compound	symmetry	system	experiment	method	EA [eV]
(110) zincblende Si0.5Sn0.5 surface	-	4.3 Å thick hydrogen-passivated film	-	PBE	3.12
stishovite (SiO2)	P42/mnm	(100) surface, 6.4 Å film	SiO2 (amorphous): electron affinity = 0.9 eV (298 K)	LDA	4.31